First-principles data

Compound  Symmetry  Case  Functional  Calculated electronic band gap [eV]  experimental value
Sn2SeTe  Pmn21  -  GW (G0W0@HSE06)  0.84  -
Pb₅CdSn₂S₈  Cm, #8  -  HSE06  1.03  -
Cd₃Al₂Se₆  R3, #146  with the lattice vectors of Zn₃Al₂Se₆  GW (G0W0@r2SCAN)  2.81  -
rock-salt ZnO  -  -  PBEsol  0.88  ZnO (wurtzite, P63mc): band gap = 3.35 eV (300 K, direct)
Ge₂Bi₂Te₅  P1, #1  P1-type order, 56% pairs of dissimilar atoms  GW (G0W0@r2SCAN)  0.53  -
Ti₄GeC₂P  P6̄m2, #187  uniaxial [112̄0] strain of -1%  r2SCAN  0.00  -
InBiTe2  C2/c  -  HSE06  0.00  -
TaPt6Sb  P4/mmm  -  HSE06  0.00  -